Simulation summary

DFT (r2SCAN) run on Pt4Ag [I4/m], (101) surface, 9.9 Å film finished: mean NN distance = 2.653 Å, film thickness t from the outermost nuclear positions = 8.740 Å, shortest interatomic distance d_min = 2.599 Å
DFT (PBEsol) run on CrAsSe [Pca2₁, No. 29], neutral Se monovacancy (V_Se), 24-atom simulation cell finished: mean radial displacement of the defect's first coordination shell (positive outward) = 0.022 Å, max. displacement of host atoms = 0.071 Å
HSE03 run on Mg₂Cd₂SeTe₃ [R3m, No. 160], Bi-on-Te substitution (Bi_Te) (site 1 of 3), substitution level 1/12 finished: calculated maximum bandgap in the neighbourhood of the Fermi energy = 0.933 eV, calculated energy gap between occupied and unoccupied states = 0.000 eV
r2SCAN+rVV10 run on ordered In₀.₈Al₀.₂As(100) surface [I4̄, No. 82], film thickness 9.5 Å finished: specific surface energy = 1.01 J m⁻²
TM run on NbW₂Si₆ [I4/mmm, No. 139] (remark: doubtful: it includes the strain energy of another functional's geometry) finished: E_f = -0.58 eV per atom
N12 run on Ca₂ZnCu₁₁Ge₄ [I4/mmm, No. 139] (remark: doubtful: it includes the strain energy of another functional's geometry) finished: E_f = -0.19 eV per atom
PET-MAD-S 1.6 (machine-learned potential) run on Hf2TaNbGe2 [Immm], Sc substituting for Hf, 1 in 10 finished: substitution energy = -0.13 eV
hybrid DFT (HSE06) run on Ca₅Au₂ [P1̄, No. 2], Sr-on-Ca substitution (Sr_Ca) (3-fold site), substitution level 1/20 finished: density of electronic states g(E) within roughly 0.4 eV on either side of the Fermi level = 0.655 states/eV per atom